Calculated properties

Q: What does r²SCAN+SOC give for orthorhombic Pt2Ru3W3 in Pmmm, no. 47?
A: The density of states within about 0.4 eV of the Fermi level is 0.595 states/eV per atom.

Task: estimate the BEEF-vdW result for Li substituting for Ta in TaS2 in R-3m (1 in 8) (remark: doubtful).
Answer: density of states within about 0.4 eV of the Fermi level 0.343 states/eV per atom

Q: What does DFT-r2SCAN give for Hf2Fe2IrRhAlIn in I212121?
A: The density of states within about 0.4 eV of the Fermi level is 0.228 states/eV per atom and the energy of mixing from Hf2Fe2IrRhAl2 and Hf2Fe2IrRhIn2 in the P-4m2 structure is 4.237 meV/atom.

Q: What does DFT-PBEsol give for tetragonal MnSc2Mg in P4/mmm, no. 123?
A: The density of states within about 0.4 eV of the Fermi level is 0.999 states/eV per atom, the spin polarisation near the Fermi level is -39.73 % and the largest spin moment on one atom is 1.110 μB.

Q: What does DFT-HSE06 give for Ag substituting for Ti in TiNbCo4Al2 in P-4m2 (1 in 4)?
A: The density of states within about 0.4 eV of the Fermi level is 0.528 states/eV per atom.

Q: What does SOGGA11 give for the neutral barium self-interstitial in tetragonal ordered Ba0.0625Sr0.9375 in P4/mmm, no. 123 (supercell size: 32 atoms)?
A: The density of states within about 0.4 eV of the Fermi level is 1.323 states/eV per atom.

Task: estimate the v2-sregTM result for a neutral Ga vacancy in W2GaSi3 in P4mm (24-atom cell).
Answer: density of states within about 0.4 eV of the Fermi level 0.467 states/eV per atom

Q: What does AM05 give for tetragonal GaAu2MgBa in I-4m2, no. 119?
A: The density of states within about 0.4 eV of the Fermi level is 0.514 states/eV per atom.

Q: What does DFT-PBEsol give for a neutral platinum-on-palladium antisite (site 3 of 4) in tetragonal Pd9PtNb2 in P4/mmm, no. 123 (supercell size: 24 atoms)?
A: The density of states within about 0.4 eV of the Fermi level is 0.525 states/eV per atom.

Task: estimate the DFT-PBEsol result for a neutral vacant magnesium site in cubic AlRhIrMg in F-43m, no. 216 (supercell size: 32 atoms).
Answer: density of states within about 0.4 eV of the Fermi level 0.461 states/eV per atom

Task: estimate the DFT-r2SCAN result for tantalum incorporated on the rhodium sublattice in tetragonal RhTi2 in I4/mmm, no. 139 (1-in-9 replacement).
Answer: density of states within about 0.4 eV of the Fermi level 0.854 states/eV per atom

Q: What does DFT-r2SCAN give for tetragonal AgTi2ZrN in P4/mmm, no. 123?
A: The density of states within about 0.4 eV of the Fermi level is 0.741 states/eV per atom.